Formula  Symmetry  Theory  Result
La6Co2Ir  P-31m  r2SCAN+rVV10  volume 31.8 Å³ per atom
Ni2CuBi4  Cmcm  r2SCAN+rVV10  interband ε2 (3 eV) 17; interband ε2 (5 eV) 8.9